Calculated properties

Crystal  Case  Method  Remark  Ideal coercive field from the steepest point of the switching energy profile, forward [MV/cm]  Backward-switching intrinsic E_c, from the steepest gradient of the energy–polarization path [MV/cm]
polar orthorhombic (Pca21) HfO2 with Te on 6.25% of the cation sites  stress-free, one quasi-random Hf30Te2O64 cell, uniform polarization reversal with oxygen crossing the cation planes, through Pbcm  r²SCAN  the same calculation in r2SCAN+rVV10 missed its lab check; real films switch at far lower fields  20.0  20.0
HfO2 (polar orthorhombic Pca2₁) doped with Cd on 3.12% of the cation sublattice and charge-balanced by vacancies on 1.56% of O sites  zero stress, one Hf31CdO63 SQS supercell, coherent switching path through the t-phase  LDA  the same calculation in r2SCAN+rVV10 missed its lab check; real films switch at far lower fields  15.1  13.5
HfO2 in the polar orthorhombic Pca2_1 phase  (001) orientation, +2% biaxial strain, uniform P reversal, +P → tetragonal → -P  PBEsol  the same calculation in r2SCAN+rVV10 missed its lab check; the tetragonal structure is no minimum here, so the path may pass by others; real films switch at far lower fields  15.9  16.3
Hf0.5Zr0.5O2 (polar orthorhombic Pca2₁) doped with Sc on 6.25% of the cation sublattice and charge-balanced by vacancies on 1.56% of O sites  (001) film with ε_xx = ε_yy = +3% in the film plane, one Hf15Zr15Sc2O63 SQS supercell, homogeneous reversal, former spacer layers carrying the polarization afterwards and former polar layers acting as spacers  r2SCAN+rVV10  this method missed its lab check; the path passes a structure below both polar states; probably an upper bound; real films switch at far lower fields  29.8  26.0